Q: What does r²SCAN give for CsZr22Si16Te4 in Cmmm?
A: The theoretical density is 5.67 g/cm³, the energy above the lowest-energy combination of other phases is 67 meV atom⁻¹, the atomization energy per atom is 5.80 eV per atom and the electronic DOS g(EF) is 0.39 per eV per atom.

Task: estimate the r²SCAN result for ScHfN2 in P-3m1.
Answer: theoretical density 8.76 g/cm³, energy above the lowest-energy combination of other phases 353 meV atom⁻¹, atomization energy per atom 6.75 eV per atom and electronic DOS g(EF) 0.23 per eV per atom

Q: What does HSE give for scheelite-type AgReO4?
A: The calculated Eg (direct) is 3.74 eV.

Q: What does r²SCAN give for a neutral vacant nitrogen site in Mg12GeAs3N4 in Im-3m?
A: The change in net spin moment caused by a single vacancy is 0.00 μ_B.

Task: estimate the r²SCAN result for LuAu7Sc6O14 in P6_3/m.
Answer: formation energy per atom -2.4 eV per atom

Task: estimate the r²SCAN result for AcNi2As2 in P2_1/m.
Answer: formation energy per atom -0.9 eV per atom

Q: What does r2SCAN+rVV10 give for Ti6C5N2 in P-3m1?
A: The magnetic moment is 0.0 μB/atom.

Task: estimate the r²SCAN result for Ba15EuSc16O40 in Pm (remark: the magnetic order is undecided).
Answer: largest atomic magnetic moment 6.66 μ_B, saturation magnetic polarisation Js 0.07 T and FM stabilisation energy against the most favourable competing order 0.0 meV per magnetic atom

Q: What does r2SCAN+rVV10 give for HgNb8P4Se8 in P-6m2 (NSP calculation)?
A: The formation energy per atom is -1.0 eV per atom.

Q: What does r2SCAN+rVV10 give for the (110) facet of BaHgTe2 in Pa-3?
A: The surface formation energy is 0.5 J/m2.

Q: What does HSE give for ordered Ge0.5Si0.5S2 in I-4?
A: The calculated bandgap energy is 3.6 eV.

Task: estimate the r2SCAN+rVV10 result for CsCu3S2 in P-3m1.
Answer: theoretical density 4.09 g/cm³, energy above the lowest-energy combination of other phases 15 meV atom⁻¹ and atomization energy per atom 3.81 eV per atom

Task: estimate the r²SCAN result for KPtGa6 in P4/nbm.
Answer: calculated bandgap energy 0.0 eV

Q: What does r²SCAN give for a neutral N vacancy in Mg4TiN4 in Cmcm?
A: The change in net spin moment caused by a single vacancy is 1 μ_B.

Task: estimate the r2SCAN+rVV10 result for Li9B6As in P63/mcm.
Answer: theoretical density 1.71 g/cm³, energy above the lowest-energy combination of other phases 62 meV atom⁻¹, atomization energy per atom 3.78 eV per atom and electronic DOS g(EF) 0.07 per eV per atom

Task: estimate the r²SCAN result for PbPtTeO6 in P-31c.
Answer: shear elastic modulus 46 GPa and elastic modulus 121 GPa